{"compound": "two-atom system of uncharged Fe and Co in free space", "system": "head-on approach along the lowest potential curve found, at the stated c.m. energy", "method": "scalar-relativistic LDA", "remark": "not checked against measurements", "distance of closest approach r0 at E = 1 eV [angstrom]": 1.435, "distance of closest approach r0 at E = 3 eV [angstrom]": 1.382, "distance of closest approach r0 at E = 10 eV [angstrom]": 1.260, "distance of closest approach r0 at E = 30 eV [angstrom]": 1.098, "distance of closest approach r0 at E = 100 eV [angstrom]": 0.899, "distance of closest approach r0 at E = 300 eV [angstrom]": 0.705}
{"compound": "two-atom system of uncharged C and Cu in free space", "system": "head-on approach along the lowest potential curve found, at the stated c.m. energy", "method": "scalar-relativistic PBE0", "remark": "not checked against measurements", "distance of closest approach r0 at E = 1 eV [angstrom]": 1.337, "distance of closest approach r0 at E = 3 eV [angstrom]": 1.263, "distance of closest approach r0 at E = 10 eV [angstrom]": 1.114, "distance of closest approach r0 at E = 30 eV [angstrom]": 0.923, "distance of closest approach r0 at E = 100 eV [angstrom]": 0.703, "distance of closest approach r0 at E = 300 eV [angstrom]": 0.528}
{"compound": "an isolated pair of neutral Y and Sn atoms", "system": "lowest electronic state found, head-on collision, by centre-of-mass energy", "method": "scalar-relativistic LDA", "remark": "not checked against measurements", "distance of closest approach r0 at E = 1 eV [angstrom]": 2.061, "distance of closest approach r0 at E = 3 eV [angstrom]": 1.957, "distance of closest approach r0 at E = 10 eV [angstrom]": 1.756, "distance of closest approach r0 at E = 30 eV [angstrom]": 1.510, "distance of closest approach r0 at E = 100 eV [angstrom]": 1.206, "distance of closest approach r0 at E = 300 eV [angstrom]": 0.939}
{"compound": "two-atom system of uncharged Cd and Sn in free space", "system": "head-on approach along the lowest potential curve found, at the stated c.m. energy", "method": "scalar-relativistic CCSD(T)", "remark": "not checked against measurements", "distance of closest approach r0 at E = 1 eV [angstrom]": 2.207, "distance of closest approach r0 at E = 3 eV [angstrom]": 2.028, "distance of closest approach r0 at E = 10 eV [angstrom]": 1.771, "distance of closest approach r0 at E = 30 eV [angstrom]": 1.515, "distance of closest approach r0 at E = 100 eV [angstrom]": 1.238, "distance of closest approach r0 at E = 300 eV [angstrom]": 0.982}
{"compound": "two-atom system of uncharged B and Si in free space", "system": "head-on approach along the lowest potential curve found, at the stated c.m. energy", "method": "scalar-relativistic LDA", "remark": "not checked against measurements", "distance of closest approach r0 at E = 1000 eV [angstrom]": 0.2675, "distance of closest approach r0 at E = 3000 eV [angstrom]": 0.1446}
{"compound": "two-atom system of uncharged B and Mo in free space", "system": "head-on approach along the lowest potential curve found, at the stated c.m. energy", "method": "scalar-relativistic Hartree-Fock", "remark": "not checked against measurements", "distance of closest approach r0 at E = 3 eV [angstrom]": 1.538, "distance of closest approach r0 at E = 10 eV [angstrom]": 1.268, "distance of closest approach r0 at E = 30 eV [angstrom]": 1.039, "distance of closest approach r0 at E = 100 eV [angstrom]": 0.798, "distance of closest approach r0 at E = 300 eV [angstrom]": 0.582, "distance of closest approach r0 at E = 1000 eV [angstrom]": 0.3798}
{"compound": "two-atom system of uncharged Mn and Ir in free space", "system": "head-on approach along the lowest potential curve found, at the stated c.m. energy", "method": "scalar-relativistic LDA", "remark": "not checked against measurements", "distance of closest approach r0 at E = 300 eV [angstrom]": 0.849, "distance of closest approach r0 at E = 1000 eV [angstrom]": 0.642, "distance of closest approach r0 at E = 3000 eV [angstrom]": 0.4645}
{"compound": "two-atom system of uncharged Te and Xe in free space", "system": "head-on approach along the lowest potential curve found, at the stated c.m. energy", "method": "scalar-relativistic r2SCAN", "remark": "not checked against measurements", "distance of closest approach r0 at E = 1000 eV [angstrom]": 0.750, "distance of closest approach r0 at E = 3000 eV [angstrom]": 0.537}
{"compound": "an isolated pair of neutral Na and Zr atoms", "system": "lowest electronic state found, head-on collision, by centre-of-mass energy", "method": "scalar-relativistic LDA", "remark": "not checked against measurements", "distance of closest approach r0 at E = 1000 eV [angstrom]": 0.4826, "distance of closest approach r0 at E = 3000 eV [angstrom]": 0.3152}
{"compound": "an isolated pair of neutral Na and Cl atoms", "system": "lowest electronic state found, head-on collision, by centre-of-mass energy", "method": "scalar-relativistic ωB97M-V", "remark": "not checked against measurements", "distance of closest approach r0 at E = 1000 eV [angstrom]": 0.383, "distance of closest approach r0 at E = 3000 eV [angstrom]": 0.2337}
{"compound": "an isolated pair of neutral He and Lu atoms", "system": "lowest electronic state found, head-on collision, by centre-of-mass energy", "method": "scalar-relativistic PBE0", "remark": "not checked against measurements", "distance of closest approach r0 at E = 1 eV [angstrom]": 1.804, "distance of closest approach r0 at E = 3 eV [angstrom]": 1.501, "distance of closest approach r0 at E = 10 eV [angstrom]": 1.204, "distance of closest approach r0 at E = 30 eV [angstrom]": 0.932, "distance of closest approach r0 at E = 100 eV [angstrom]": 0.660, "distance of closest approach r0 at E = 300 eV [angstrom]": 0.4653}
{"compound": "two-atom system of uncharged Mn and Sb in free space", "system": "head-on approach along the lowest potential curve found, at the stated c.m. energy", "method": "scalar-relativistic CCSD(T)", "remark": "not checked against measurements", "distance of closest approach r0 at E = 1 eV [angstrom]": 2.082, "distance of closest approach r0 at E = 3 eV [angstrom]": 1.920, "distance of closest approach r0 at E = 10 eV [angstrom]": 1.676, "distance of closest approach r0 at E = 30 eV [angstrom]": 1.412, "distance of closest approach r0 at E = 100 eV [angstrom]": 1.124, "distance of closest approach r0 at E = 300 eV [angstrom]": 0.862}